First-principles data

Within r2SCAN, Sc₂₀Zr₇N₂₆ (R-3m) is found to have a width of the transparency window above the lowest plasmon of 0.00 eV, a width of the hyperbolic energy window of 0.00 eV, a C* (CIE L*C*h) of 25, a lightness L* of 39, an a* (+ red, − green) of 20 and a b* of -16. Within r2SCAN, Sc₂₁Zr₆N₂₆ (R-3m) is found to have a width of the transparency window above the lowest plasmon of 0.00 eV, a width of the hyperbolic energy window of 0.00 eV, a C* (CIE L*C*h) of 18, a lightness L* of 39, an a* (+ red, − green) of 2 and a b* of -18. Within r²SCAN+rVV10, Sr₂LaY₂Se₄I₂ (R-3m) is found to have a width of the transparency window above the lowest plasmon of 0.00 eV, a width of the hyperbolic energy window of 0.59 eV, a C* (CIE L*C*h) of 16, a lightness L* of 38, an a* (+ red, − green) of 13 and a b* of 9. Within r2SCAN, AlTi₄Si₂N₈ (P6₃mc) is found to have a width of the transparency window above the lowest plasmon of 0.02 eV, a width of the hyperbolic energy window of 0.54 eV, a C* (CIE L*C*h) of 23, a lightness L* of 39, an a* (+ red, − green) of 17 and a b* of -16.